DFT results

crystal & case & method & shortest adsorbate-to-substrate C–Ru bond distance [Å] & d_C–C of the adsorbed species [Å] \\
\hline
ring-C6 adsorbed on Ru(0001) & ring-C6: a ring of bare carbon atoms & rev-vdW-DF2 & 2.07 & 1.45 \\